{"formula": "NH adsorbed on Ir(211) precovered with 9.1 NH per nm²", "case": "1.09 nm² cell", "xc": "rev-vdW-DF2", "shortest N–Ir bond length between adsorbate and surface [Å]": 2.01, "intra-adsorbate N–H bond length [Å]": 1.03}